Calculated properties

compound  system  functional  remark  initial-state contribution to the In 1s binding energy shift from the average over In atoms in the defect-free film [eV]  initial-state In 1s core-level shift (CLS) from the same atom's binding energy in the pristine structure [eV]
low-density a-InGaZnO4 model with ρ = 5.24 g·cm⁻³  In atom (bonded to 6 O; 3.26 Å from the defect) at an O vacancy (charge +2; the missing O was bonded to 2 Ga and 1 Zn; nearest metals Zn at 2.3 Å, Ga at 2.5 Å, Ga at 2.7 Å, In at 3.3 Å and Ga at 3.8 Å)  DFT-r2SCAN  not checked against measurements; a learned potential made the glass; includes a lasting rearrangement of the glass; without the cell's charged background, about 0.2 eV higher per unit of positive charge; with the core hole its sign may differ  -0.22  0.18
amorphous ternary oxide containing indium and gallium in a mole ratio of 3 to 1  In atom (bonded to 6 O; 3.88 Å from the defect) at an O vacancy (charge +2; the missing O was bonded to 4 In and 1 Ga; nearest metals Ga at 2.2 Å, In at 2.2 Å, In at 2.4 Å, In at 2.5 Å and In at 2.6 Å)  DFT-r2SCAN  not checked against measurements; a learned potential made the glass; includes a lasting rearrangement of the glass; without the cell's charged background, about 0.2 eV higher per unit of positive charge; with the core hole its sign may differ  -0.03  0.18
In-Ga-Zn oxide (amorphous, 2:1:1 metal atomic ratio)  In atom (bonded to 6 O; 3.86 Å from the defect) at an O vacancy (charge 0; the missing O was bonded to 3 In and 1 Ga; nearest metals In at 1.8 Å, Ga at 1.9 Å, In at 2.6 Å, In at 3.4 Å and In at 3.6 Å)  DFT-r2SCAN  not checked against measurements; a learned potential made the glass; with the core hole its sign may differ  0.13  0.03
amorphous ternary oxide containing indium and zinc in a mole ratio of 5 to 1  In atom (bonded to 6 O; to 5 O without the defect; 2.65 Å from the defect) at interstitial H (charge +1; as a hydroxyl; nearest metals In at 2.5 Å, In at 2.6 Å, In at 2.7 Å, In at 2.9 Å and In at 3.0 Å)  DFT-r2SCAN  not checked against measurements; a learned potential made the glass; without the cell's charged background, about 0.2 eV higher per unit of positive charge; with the core hole its sign may differ  0.10  0.12